Computed values

With PBEsol ΔSCF on HSE06 geometries, we obtain for an Al atom (bonded to 4 O at 1.84 to 1.87 Å; 1.7 Å from the defect's centre; 2.7 Å into the amorphous Al2O3 from the interface) at an O vacancy (charge 0; 1.1 Å into the amorphous Al2O3 from the interface) in a stack of a-ZrO2/a-Al2O3 stack (remark: atoms' shifts narrowly missed their lab check; one small model of the interface; the frozen core made Al's shifts 12% off in test molecules) a change in the same atom's Al 2p binding energy on introducing the defect of -0.83 eV, an initial-state part of the defect-induced Al 2p BE shift (same atom, with vs. without the defect) of -0.25 eV and an Al 2p chemical shift due to final-state effects, relative to the same atom in the defect-free system of -0.58 eV.